Simulation summary

According to PBE0-D3(BJ)//ωB97X-D3(BJ), the gas-phase insertion MoCl5 + SiHCl → Mo(SiHCl2)Cl4 (remark: the same calculation in ωB97M-V missed its lab check on transition metals' reaction enthalpies; an atom bridges the metal and another atom in the product) has a molar reaction enthalpy Δ<sub>r</sub>H at T = 298 K of -262.1 kJ/mol. According to r2SCAN+rVV10, tetragonal (P42/nmc) ZrO2 with Sc on 6.25% of the cation sites and H on 3.12% of the anion sites (stress-free, one quasi-random Zr30Sc2O62H2 cell) has an effective coordination of H atoms of 2.5 and an average bond distance of H to its bonded neighbors of 2.126 angstrom. At the DFT-HSE06 level, a missing Si atom close to the Si<sub>3</sub>N<sub>4</sub>/Si(001) heterointerface (2.5 Å into the Si from interface 1, at a site bonded to 4 Si, Fermi level at the VBM of Si, against Si) (remark: one site in one model; includes a wider rearrangement of the stack; the carrier is trapped on other atoms nearby; its rebonding leaves an atom further out short of a bond; not converged with the cell's size; not checked against measurements) shows a formation energy of the +1 charge state of 2.64 eV and a formation energy of the -1 charge state of 3.71 eV. According to rev-vdW-DF2, the CH<sub>3</sub>CH + O → CH<sub>2</sub>CH + OH reaction with all species adsorbed on Rh(100) (remark: a lower path, on which other bonds change too, may exist) has a d(C–H) at the transition state for the bond being cleaved of 1.33 angstrom, a length of the forming H-O bond in the transition state of 1.28 angstrom, a magnitude of the TS imaginary frequency with the slab atoms held fixed of 1388 1/cm, a net Bader charge on the adsorbate in the activated complex of -0.72 e and a ZPE correction to E<sub>a</sub>,fwd of -0.11 eV. According to HSE06-D3//r2SCAN+rVV10, OH/Cl-covered GaN(0001), 3 Cl per 4 top Ga (coverage 0.95 per nm², intact) (remark: not checked against measurements; the slab has an unscreened polarization field; at best metastable, as a reacted form is lower in r2SCAN+rVV10) has an energy of adsorption, negative when adsorption is favorable of -1.29 eV. At the DD-PBE0 on HSE06 geometries level, N on Ge's site next to Si on Ge's site in diamond-cubic Ge in Fd-3m (at the measured lattice, charge 0, spin 1/2, about Cs symmetry, nucleus: Si with 1 N at 1.80 Å and 3 Ge at 2.42 to 2.50 Å, part of the defect, 3.8 Å from the atom with the most spin) (remark: the isotropic part lacks core polarization) shows a ²⁹Si isotropic hyperfine coupling constant of -0.76 MHz and an anisotropic ²⁹Si hyperfine constant b (A∥ = a + 2b) of -1.01 MHz. According to r2SCAN ΔSCF on HSE06 geometries, a Hf atom (bonded to 7 O at 2.03 to 2.22 Å; 2.1 Å from the defect's centre; 6.1 Å into the amorphous HfO2 from the other interface) at an O vacancy (charge +2; 4.4 Å into the amorphous HfO2 from the interface) in a stack of amorphous HfO2 on amorphous In3GaZn2O8 (remark: atoms' shifts narrowly missed their lab check; one small model of the interface; includes a wider rearrangement of the stack; atoms move off their sites; the defect has rebonded away from its first site; the frozen core made Hf's shifts 21% too large in test molecules) has a Hf 4f core-level shift relative to the same atom in the defect-free structure of 0.38 eV. According to PBEsol on HSE06 geometries, the (Vac<sub>O</sub> + Al<sub>La</sub>) complex in hexagonal La<sub>2</sub>O<sub>3</sub> (charge -1, spin 1/2, on the O site with 4 La at a mean 2.39 Å, about Cs symmetry) has a total spin-up minus spin-down population of the Al atoms of -0.01 electrons, a total spin-up minus spin-down population of the La atoms of 0.64 electrons and a total spin-up minus spin-down population of the O atoms of 0.36 electrons. At the HSE06 ΔSCF on r2SCAN+rVV10 geometries level, a C atom (in CH3; bonded to 3 H, and to In of the surface) of the adsorbed product of the step InMe3 → InMe2* + Me* on bare, unpassivated (110) InP (coverage 0.68 per nm²) (remark: its lab check passed, but had no case like this; the product may have lower forms) shows a C 1s BE (vs. E<sub>vac</sub> of the adsorbate-free surface, one-point calibration to experiment) of 287.82 eV. According to HSE06 on r2SCAN geometries, an O atom (bonded to 2 In, 1 Ga and 1 Zn; 3.06 Å from the defect) at interstitial H (charge -1; as a hydroxyl; nearest metals Zn at 2.3 Å, In at 2.5 Å, Zn at 2.5 Å, In at 2.7 Å and In at 3.0 Å) in amorphous In-Ga-Zn oxide (In:Ga:Zn = 3:1:1) (remark: such values missed their lab check; a learned potential made the glass; metals trap two of the electrons, and in HSE06 such forms are almost never as stable as charge +1) has a ¹⁷O quadrupolar coupling constant C_Q of 2.81 MHz. According to transition-state theory on RPBE with r2SCAN+rVV10's prefactor, a single W adatom on Cu(111) with Pd in a quarter of its top layer (remark: not checked against measurements; the added element's arrangement is assumed; only a scale, as the barrier is under 3 kT) has a Γ<sub>hop</sub> per path in the easiest direction at 250 °C of 1.2e+11 s⁻¹ and a Γ<sub>hop</sub> per path in the easiest direction at 400 °C of 2.1e+11 s⁻¹. At the DFT-r2SCAN level, ScN in Fm-3m (in tension along [111], other stresses relaxed) (remark: past the first instability in r2SCAN) shows a d<sub>min</sub>(Sc–N) at peak stress (neighbor pairs of the unstrained lattice) of 2.56 angstrom and a length of the longest original Sc–N bond at the stress maximum of 2.56 angstrom. At the LAK on r2SCAN geometries level, an O atom (bonded to 2 In and 1 Ga; 3.48 Å from the defect) at interstitial H (charge +1; as a hydroxyl; nearest metals Ga at 2.3 Å, Ga at 2.6 Å, In at 2.7 Å, Zn at 3.2 Å and In at 3.2 Å) in amorphous In-Ga-Zn oxide (In:Ga:Zn = 4:1:1) (remark: such values missed their lab check; a learned potential made the glass) shows a ¹⁷O quadrupolar coupling constant C_Q of 5.36 MHz. According to DFT-r2SCAN, a Ga atom (bonded to 4 O; 3.97 Å from the defect) at an O vacancy (charge +2; the missing O was bonded to 1 Ga and 3 Zn; nearest metals Zn at 2.2 Å, Zn at 2.3 Å, Zn at 2.3 Å, Ga at 2.7 Å and Zn at 3.2 Å) in amorphous oxide with a metal composition of In:Ga:Zn = 1:1:2 (remark: such values missed their lab check; a learned potential made the glass) has a nuclear quadrupole coupling constant C_Q of ⁷¹Ga of -17.5 MHz and an EFG asymmetry parameter η of 0.37. According to DFT-r2SCAN, the SiO<sub>2</sub>/Si(001) interface with a Si dangling bond backed by two Si and one O (model 3) (0.7 Å into the Si from interface 2, total charge +1, reaction: Si-H + H in a bond of the channel → bare Si + H2) (remark: one path at one site in one model; the H2 is bound to the site; the same calculation in HSE06 missed its lab check) has a forward reaction barrier of 1.00 eV, a backward barrier of 0.57 eV and an energy change of the reaction (products minus reactants) of 0.43 eV. At the DD-PBE0 on HSE06 geometries level, Ag on Zn's site next to interstitial Li in wurtzite ZnO in P63mc (charge +1, spin 1/2, about Cs symmetry) shows a total spin-up minus spin-down population of the Ag atoms of 0.41 electrons, a total spin-up minus spin-down population of the Li atoms of 0.00 electrons, a total spin-up minus spin-down population of the O atoms of 0.57 electrons and a total spin-up minus spin-down population of the Zn atoms of 0.03 electrons. According to r2SCAN+rVV10//rev-vdW-DF2, the reaction CoCp(CO)2* → Co(cyclo[CCHCHCHCH])(CO)2* + H* on Co/Si-terminated CoSi(100) precovered with 6.4 Cl per nm² (1.56 nm² cell) (remark: the same calculation in rev-vdW-DF2 missed its lab check on clean surfaces' barriers; the surface itself rearranges; the energy of spin polarization is rev-vdW-DF2's; the layer rearranges into a higher form than its reference, and a lower one may exist; the slab's lower magnetic state isn't used) has a forward barrier E<sub>a</sub>,fwd, referenced to the adsorbed reactant of 0.77 eV. At the binary-encounter-Bethe (BEB) theory on G0W0 levels//ωB97X-D3(BJ) level, gaseous Sc(OMe)2 (name: dimethoxoscandium) (remark: not checked against measurements) shows an electron-impact total ionization cross section (TICS) at 50 eV of 13.7 Å², an electron-impact total ionization cross section (TICS) at 70 eV of 14.5 Å², an electron-impact total ionization cross section (TICS) at 100 eV of 14.2 Å², an electron-impact total ionization cross section (TICS) at 200 eV of 11.5 Å², an electron-impact total ionization cross section (TICS) at 500 eV of 6.86 Å² and an electron-impact total ionization cross section (TICS) at 1000 eV of 4.19 Å². At the PBEsol + Kubo-Greenwood level, amorphous-phase Ti<sub>48</sub>W<sub>12</sub>N<sub>40</sub> (melt-quenched, atoms at rest) (remark: the same calculation in r2SCAN missed its lab check on glasses; a learned potential made the glass) shows a ρ(T → 0) of 215 μΩ cm. At the r2SCAN on r2SCAN+rVV10 geometries level, a Sb atom (in Br2Sb; bonded to 2 Br, and to O of the surface) of the adsorbed product of the step O-H* + SbBr3 → O-SbBr2* + HBr on OH-terminated α-cristobalite SiO<sub>2</sub>(101) bearing 4.9 single Si–OH groups per square nanometer (coverage 0.61 per nm²) (remark: the product may have lower forms) shows an initial-state Bader charge of Sb (no core hole) of 1.69 e. At the PBE0-D3(BJ)//ωB97X-D3(BJ) level, the gas-phase ligand-exchange reaction MoF<sub>6</sub> + GeH<sub>4</sub> → MoHF<sub>5</sub> + GeH<sub>3</sub>F (remark: not checked against measurements) shows an activation enthalpy at 298 K relative to the separated reactants on the singlet surface of 110.9 kJ/mol. At the r2SCAN with half a core hole level, the O atom (of those within 4 Å) whose 1s level changes most at an O vacancy (charge +2) in gallium zinc oxide (amorphous, 1 Ga per 5 Zn) (remark: such values missed their lab check; a learned potential made the glass; some sites include a lasting rearrangement of the glass) shows a 29-site average of the O K-edge NEXAFS centroid shift with respect to the same atom in the defect-free cell of -0.03 eV, a shift of the intensity-weighted mean energy of the oxygen K-edge absorption from the same atom's defect-free value, minimum over 29 sites of -0.36 eV, a maximum signed shift among 29 sites of the O K-edge NEXAFS centroid from that of the same atom in the defect-free cell of 0.41 eV, a 1σ spread in the O K-edge centroid shift across 29 sites of 0.20 eV, a shift of the intensity-weighted mean energy of the oxygen K-edge absorption from the same atom's defect-free value, averaged across the 5 sites where the absorber is bound to 1 Ga and 2 Zn of 0.05 eV and a shift of the intensity-weighted mean energy of the oxygen K-edge absorption from the same atom's defect-free value, averaged across the 12 sites where the absorber is bound to 1 Ga and 3 Zn of -0.04 eV. At the PBE0-D3(BJ)/SMD//B3LYP-D4 level, water-induced Si–F scission in Si(OH)<sub>3</sub>-F under aqueous conditions (4 further explicit waters, in pure water, associative path) (remark: this method missed its lab check; the change with temperature is unreliable) shows a log10 of the reaction rate per bond in 1/s from the Eyring equation for pure water at 80 °C of 0.8 and a log10 of the reaction rate per bond in 1/s from the Eyring equation for pure water at 160 °C of 1.1. According to DFT-r2SCAN, the (01-12) facet of WC in P-6m2 (WC-type structure, 16.1 Å slab, relaxed in the 1×1 cell, cut between atomic planes 0.41 Å apart, with C outermost on one side and W on the other, on the side cut with C outermost, for the outermost C atom) (remark: r2SCAN probably overstates the clean faces' magnetism) has an outward displacement from the ideal bulk position of -0.69 angstrom, a magnitude of the lateral shift from the unrelaxed bulk position of 1.54 angstrom, a Bader effective charge Q of -1.29 e, a shortest C-W interatomic distance of 2.092 angstrom and an on-site magnetic moment m of 0.10 μ_B. At the DFT-HSE06 level, the (P<sub>Si</sub> + C<sub>N</sub>) complex in sinoite (Si<sub>2</sub>N<sub>2</sub>O) (charge +1, spin 1/2, about C1 symmetry, nucleus: C with 1 P at 1.73 Å and 2 Si at 1.83 to 1.84 Å, part of the defect and with the most spin) shows a smallest-magnitude principal component of the carbon-13 HFC tensor of -0.59 MHz, an intermediate-magnitude principal value of the ¹³C hyperfine tensor of -0.85 MHz, an A(¹³C) principal value (largest in magnitude) of 204 MHz and a core-polarization correction to the ¹³C Fermi-contact hyperfine coupling of -77.8 MHz. At the DFT-r2SCAN level, chromium diffusing by the vacancy mechanism in IrSi in Pnma (on Ir's site, paired with a vacancy of Ir, axes b < a < c) shows a Q<sub>B</sub>(Cr, TS) from Bader charge analysis of 0.76 e, a μ(Cr) at the transition state of 2.87 μ_B, a saddle-point relaxation volume of 8.6 Å^3, a d<sub>min</sub>(Cr-Si) at the TS of 2.29 angstrom and a d<sub>min</sub>(Cr-Ir) at the TS of 2.49 angstrom. According to DFT-HSE06, a pair of carbon atoms replacing neighboring sulfur atoms on opposite faces of a free-standing 2H-phase MoS<sub>2</sub> monolayer (remark: a charge is only barely stable) has a maximum stable defect charge q<sub>max</sub> of 0.00 e and a minimum stable defect charge q<sub>min</sub> of -2 e. According to r2SCAN+rVV10, a C atom (bonded to 3 H and C) of intact adsorbed EtOH on bare TiO<sub>2</sub> anatase (101) surface (coverage 0.86 per nm²) has a C–H bond length of 1.09 angstrom, a bond length d(C-C) of 1.51 angstrom and a height above the topmost non-hydrogen atom of the adsorbate-free surface of 2.6 angstrom. At the DFT-HSE06 level, interstitial O near the interface of Al2SiO5 on GaN(0001) (3.1 Å into the amorphous Al2SiO5 from interface 2, the N face, (000-1), of GaN against Al2SiO5, bonded to 1 Al + 1 O at charge +1, bonded to 1 Al + 1 Si at charge -2) (remark: one site in one model; this method missed its lab check) shows a one third of the trace of the 17O hyperfine tensor A, atom with the most spin, charge state +1 of -65.8 MHz. According to optB88-vdW on rev-vdW-DF2 geometries, an ordered monolayer of the sulfonic acid C18H38O3S (R-SO3H → RSO3* + H*, R = octadecyl, H* on a surface anion) on pristine α-Al<sub>2</sub>O<sub>3</sub>(1-102) (remark: not checked against measurements; a small difference, which magnifies errors) has an incremental reaction energy per added molecule (2.74 → 4.11 nm⁻², negative if exothermic) of -5.8 eV. At the DFT-r2SCAN level, the palladium–vacancy pair moving on the nitrogen sublattice in AlTiN<sub>2</sub> in I4<sub>1</sub>/amd (an ordered alloy) shows a Bader charge on Pd in the most stable configuration of -2.00 e, a local magnetic moment on Pd in the most stable configuration of 0.01 μ_B, a defect relaxation volume in the ground state of 15.3 Å^3, a d<sub>min</sub>(Pd-Al) in the lowest-energy configuration of 2.17 angstrom, a d<sub>min</sub>(Pd-Ti) in the lowest-energy configuration of 2.32 angstrom and a d<sub>min</sub>(Pd-N) in the lowest-energy configuration of 2.77 angstrom. According to harmonic transition-state theory on RPBE//rev-vdW-DF2, the reaction Si2Cl6* → SiCl2SiCl3* + Cl* on Si-terminated CoSi2(111) precovered with 1.3 iPr-amd per nm² (1.49 nm² cell, iPr-amd: N,N'-diisopropylacetamidinate) (remark: may be too fast, as any rise to the separated fragments isn't counted; the reactant is unbound in this method, so this means little) has a log10 k<sub>fwd</sub> (s⁻¹) at 200 °C of -6.9, a log10 k<sub>fwd</sub> (s⁻¹) at 300 °C of -3.5 and a log10 k<sub>fwd</sub> (s⁻¹) at 400 °C of -1.2.